DFT results

formula	symmetry	case	functional	remark	result
Fe6Cu3PdNi2	P4/mmm	biaxial ε∥ = -2.25%, (001) plane	HSE06	-	magnetic moment 1.66 μB/atom
Ni3Ag6In2	C2/m	-	r²SCAN	-	cell volume per atom 15.9 Å3/atom
Na3ClI2	Imm2	-	PBEsol	-	effective mass of electrons 0.38 m_0
Tl-2212 (Ba2CaCu2Tl2O8)	-	+2.4% [100] uniaxial strain	PET-MAD-S 1.6 (machine-learned potential)	-	energy relative to the unstrained structure 3.297 meV per atom; uniaxial stress σ (positive in tension) 2.922 GPa
AuCu2Al	P2_1/m	-	PET-OMAD-S (machine-learned potential)	-	bulk modulus 134 GPa
KTlZn2P2	P-3m1	-	PBEsol	doubtful	static k value 19.3
Zn6STe5	P3m1	+3% biaxial strain in the (10-10) plane, other dimensions held	GW (G0W0 from PBEsol)	-	calculated minimum direct band gap 1.067 eV
ordered FeCl0.5I2.5	Amm2	-	rev-vdW-DF2	-	cell volume per atom 31.1 Å3/atom
ZrPdSi	P6_3mc	-	LDA	doubtful: it includes the strain energy of another functional's geometry	energy per atom referenced to the Pnma structure 145.5 meV per atom
Pu2InGe	P4/mmm	-	r²SCAN	not the ground state	cell volume per atom 24.4 Å3/atom
LaFeC2	Cc	-	PET-OMat-S (machine-learned potential)	without LO-TO splitting	highest optical phonon frequency at Γ 1217 cm⁻¹
ordered SrNiSi0.5Ge2.5	Amm2	-	PBEsol	-	cell volume per atom 18.3 Å3/atom
SrBi2PbO6	R3	-	AM05	-	orientationally averaged effective hole mass (harmonic average) 7.346 m_0
Cu2Si3	P-3m1	-	r²SCAN	-	cell volume per atom 14.6 Å3/atom
C2H4Bi4	Cc	-	MGGAC	-	effective mass of electrons 0.45 m_0
LaOsAl4	Pmma	-1.2% biaxial strain in the (010) plane	HSE06	-	calculated band gap 0.00 eV
Ta2V3Rh	R-3m	-	SevenNet-0 (machine-learned potential)	-	formation energy from the elements -0.27 eV/atom
AgCoF4	Cmmm	-	PBEsol	-	magnetic moment 0.00 μB/atom
MgCrSi4O10	P4/ncc	-	HISS	-	magnetic moment 0.25 μB/atom
Mn2Ge	P63/mmc	-3% uniaxial strain along [0001], other dimensions held	PET-OMat-S (machine-learned potential)	-	energy relative to the unstrained structure 8.241 meV per atom; uniaxial stress σ (positive in tension) -7.305 GPa
Au7Cu2In2	Immm	-	MACE-MPA-0 (machine-learned potential)	-	formation energy from the elements -0.09 eV/atom
HfSn2GeO8	Cmmm	-	PBEsol	-	softest optical mode frequency at q = 0 (negative if unstable) 89.17 cm⁻¹; relative permittivity εr (electronic contribution, averaged over directions) 4.600; directionally averaged long-wavelength refractive index 2.145
Sr3C	Cmme	-	r²SCAN+SOC	doubtful: it includes the strain energy of another functional's geometry	formation energy from the elements 0.50 eV/atom
LaCrC2	Amm2	-	PBEsol	-	softest optical mode frequency at q = 0 (negative if unstable) 168.8 cm⁻¹
Co3Cu8	C2/m	-	PBEsol	-	cell volume per atom 11.1 Å3/atom
Mo5Cr3	Cmmm	-	r²SCAN	doubtful: it includes the strain energy of another functional's geometry	formation energy from the elements 0.18 eV/atom
K2Al3	I4/mmm	-	PET-OMat-S (machine-learned potential)	-	bulk modulus 23 GPa
SnTe3	P4/nmm	-	PBEsol	-	cell volume per atom 30.9 Å3/atom
ordered InP0.25Sb0.75	R3m	-1.5% [0001] uniaxial strain	r²SCAN	-	avg. transverse strain εT 0.364 %
AgCuBi	I4/mmm	+2.4% [100] uniaxial strain	PBEsol+D3(BJ)	-	cell volume per atom 18.7 Å3/atom
ordered CrBr3.5Cl0.5	Cm	-	r²SCAN+rVV10	-	average nearest-neighbor distance at the 7-coordinate Cr site 2.610 angstrom
TeOI2	Pmmn	-	HSEsol	-	calculated band gap 1.74 eV